Calculated properties

B2Al3P2As3 (Imm2, No. 44) was studied in revPBE+D3(BJ), where its direction-averaged hole mass mh (harmonic mean) equals 0.292 m₀. Within DFT-LDA, Pb2ZrGeN4 (Cm, No. 8) (under biaxial strain of -3% in the (100) plane, other dimensions fixed) is found to have a direction-averaged hole mass mh (harmonic mean) of 0.566 m₀, a total energy per atom referenced to zero strain of 21.03 meV atom⁻¹ and a ⟨σ∥⟩ (tension positive) of -7.635 GPa. Ba3ZrTi2O9 (Pmm2, No. 25) ((001) biaxial strain, ε = +3.6%) was studied in GLLB-SC (remark: doubtful), where its direction-averaged hole mass mh (harmonic mean) equals 1.547 m₀. MgCdZn4O6 (P2/m, No. 10) ((001) biaxial strain, ε = -0.8%) was studied in DFT (PBE) (remark: doubtful), where its direction-averaged hole mass mh (harmonic mean) equals 0.735 m₀. Sr2LaTaO6 (Pmm2, No. 25) was studied in DFT (PBEsol) (remark: doubtful), where its direction-averaged hole mass mh (harmonic mean) equals 2.696 m₀. Sn3SiO8 (Cmmm, No. 65) (external pressure of 15 GPa) was studied in DFT (PBE), where its direction-averaged hole mass mh (harmonic mean) equals 1.485 m₀. Within LDA+SOC, a sheet of Ge2SeTe is found to have a direction-averaged hole mass mh (harmonic mean) of 0.234 m₀. Ga2AlBP4 (Cm) was studied in DFT (PBEsol), where its direction-averaged hole mass mh (harmonic mean) equals 0.255 m₀. MgZn2O3 (P3m1, No. 156) ((0001) biaxial strain, ε = +2.4%) was studied in GLLB-SC, where its direction-averaged hole mass mh (harmonic mean) equals 1.020 m₀. Within DFT (PBEsol), Li2SrTaNbO7 (P4/nmm) is found to have a direction-averaged hole mass mh (harmonic mean) of 1.562 m₀ and an E − E(P4/mmm ordering) of -0.014 meV atom⁻¹. Within DFT (PBE), Al3PAs2 (P3m1, No. 156) is found to have a direction-averaged hole mass mh (harmonic mean) of 0.266 m₀, an arithmetic mean of the Voigt and Reuss shear moduli of 42.12 GPa, a Hill-averaged Young's modulus of 105.8 GPa, an elastic modulus C11 of 135.9 GPa and an elastic modulus C12 of 44.32 GPa. Ti2N2O (Cmc21, No. 36) (shear strain of +1.2% between the [100] and [001] directions) was studied in DFT-LDA (remark: doubtful), where its direction-averaged hole mass mh (harmonic mean) equals 1.719 m₀. Within SCAN, low kalsilite (KAlSiO4) is found to have a direction-averaged hole mass mh (harmonic mean) of 1.962 m₀. Within rev-vdW-DF2, Sn2OF2 (C2/m) (-0.75% uniaxial strain along [001]) (remark: doubtful: the k-points may have missed a band edge, or a crossing of bands) is found to have a direction-averaged hole mass mh (harmonic mean) of 0.878 m₀. LaGe2TaO8 (I-4m2, No. 119) was studied in revPBE (remark: doubtful), where its direction-averaged hole mass mh (harmonic mean) equals 0.942 m₀. Li2ZrTeO6 (R3) was studied in PBE+rVV10L (remark: doubtful), where its direction-averaged hole mass mh (harmonic mean) equals 2.507 m₀.